Task: estimate the DFT (r2SCAN) result for K3Cu2F9 (space group R-3c).
Answer: E(lowest collinear) − E(spin spiral) 0.0 meV per magnetic atom, spin-spiral rotation angle per unit length 0 ° per nm, departure from collinearity between the closest mutually rotated neighbouring moments in the spiral 0.00 ° and share of the cost of twisting the spins removed by exchange frustration 100 %

Q: What does DFT (r2SCAN) give for orthorhombic Zn<sub>2</sub>La<sub>2</sub>BN<sub>3</sub> (space group Immm)?
A: The average volume per atom is 16.4 Å3/atom.

Q: What does DFT (r2SCAN) give for orthorhombic La<sub>3</sub>SrSbSe<sub>4</sub> (space group Cmc2<sub>1</sub>)?
A: The enthalpy of formation is -2.11 eV atom⁻¹.

Q: What does DFT (r2SCAN) give for monoclinic IrNdPbLiO<sub>6</sub> (space group P2<sub>1</sub>)?
A: The bulk modulus is 97 GPa.

Q: What does r2SCAN+U give for MnCrOF2 (space group P-1)?
A: The largest atomic magnetic moment is 4.09 Bohr magnetons, the μ_0M_s is 0.00 T and the energy advantage of parallel spin alignment over the best alternative arrangement is -43 meV per magnetic atom.

Q: What does DFT (r2SCAN) give for monoclinic Ga<sub>2</sub>SrGeSiO<sub>8</sub> (space group C2/c)?
A: The average volume per atom is 14.5 Å3/atom.

Task: estimate the hybrid DFT (HSE06) result for triclinic IrNi<sub>2</sub>O<sub>5</sub> (space group P-1).
Answer: calculated E<sub>g</sub> (direct) 1.11 eV and ρ 7.70 g cm⁻³

Task: estimate the DFT (r2SCAN) result for K2CuCo2(SH)S3 (space group Aem2).
Answer: bulk modulus 33 GPa

Q: What does DFT (r2SCAN) give for tetragonal Ta<sub>2</sub>NdRbO<sub>6</sub> (space group P4mm) (remark: 4f moments left out)?
A: The magnetization M is 0.00 μ_B/atom.

Q: What does spin-polarised G0W0 from HSE06 (with r2SCAN+U's spin-orbit coupling added) give for rhombohedral VFeO<sub>3</sub> (space group R-3) (start: HSE06)?
A: The G0W0(HSE06) quasiparticle gap including SOC is 1.66 eV, the conduction-band-edge exchange splitting ΔE<sub>ex</sub> (G₀W₀/HSE06 + SOC) is 1.90 eV and the energy of the lowest unoccupied d state above the CBM (G0W0 on HSE06, with SOC) is 0.00 eV.

Q: What does r2SCAN+U give for monoclinic Mn<sub>2</sub>Sr<sub>2</sub>BaSi<sub>4</sub>O<sub>14</sub> (space group C2)?
A: The bulk modulus is 107 GPa.

Q: What does r2SCAN with independent particles and HSE06's gap, at 589 nm give for Mg2AlNbO6 (space group R3) (gap: HSE06, wavelength: 589, thickness: 500)?
A: The sub-direct-gap refractive index n(589 nm) is 1.96 and the Δn at 589 nm (for hν < direct E<sub>g</sub>) is 0.091.

Q: What does spin-polarised G0W0 from HSE06 (with r2SCAN+U's spin-orbit coupling added) give for monoclinic MnCdCu<sub>3</sub>AsO<sub>6</sub> (space group C2) (start: HSE06)?
A: The G0W0(HSE06) quasiparticle gap including SOC is 2.37 eV, the conduction-band-edge exchange splitting ΔE<sub>ex</sub> (G₀W₀/HSE06 + SOC) is 0.00 eV and the energy of the lowest unoccupied d state above the CBM (G0W0 on HSE06, with SOC) is 3.60 eV.

Q: What does DFT (r2SCAN) give for triclinic SnCr<sub>2</sub>BaS<sub>5</sub> (space group P-1)?
A: The calculated electronic band gap is 1.62 eV.

Q: What does r2SCAN+rVV10 give for monoclinic Bi<sub>2</sub>SO<sub>5</sub> (space group P2/c)?
A: The ρ is 7.96 g cm⁻³, the E<sub>compound</sub> − E<sub>competing</sub> phases is 9 meV per atom and the atomization energy per atom is 4.27 eV atom⁻¹.

Task: estimate the DFT (r2SCAN) result for Ti11CrGa6 (space group P-31m).
Answer: bulk modulus 114 GPa

Q: What does r2SCAN+rVV10 give for Cu2TiO3(SeO3) (space group P-1)?
A: The average volume per atom is 12.3 Å3/atom.

Q: What does hybrid DFT (HSE06) give for tetragonal AlNaGe<sub>2</sub>P<sub>4</sub> (space group I-4)?
A: The magnetization M is 0.00 μ_B/atom.

Q: What does DFT (r2SCAN) give for TaVI6 (space group Fdd2)?
A: The calculated electronic band gap is 0.21 eV.

Task: estimate the DFT (r2SCAN) result for rhombohedral TcMgO<sub>3</sub> (space group R3c).
Answer: ρ 5.35 g cm⁻³ and atomization energy per atom 5.48 eV atom⁻¹

Q: What does DFT (r2SCAN) give for orthorhombic AlIrMn<sub>2</sub> (space group Pnma)?
A: The magnetization M is 0.06 μ_B/atom.

Task: estimate the r2SCAN+rVV10 result for monoclinic CoCu<sub>2</sub>Se<sub>3</sub> (space group Cc).
Answer: enthalpy of formation -0.20 eV atom⁻¹

Q: What does r2SCAN+U give for monoclinic TiY<sub>3</sub>O<sub>6</sub> (space group Pm) (remark: the magnetic order is undecided)?
A: The largest atomic magnetic moment is 0.68 Bohr magnetons, the μ_0M_s is 0.03 T and the energy advantage of parallel spin alignment over the best alternative arrangement is -17 meV per magnetic atom.

Q: What does DFT (r2SCAN) give for the (101) rhombohedral VO surface (space group R-3m)?
A: The E<sub>surf</sub> is 1.62 J/m^2.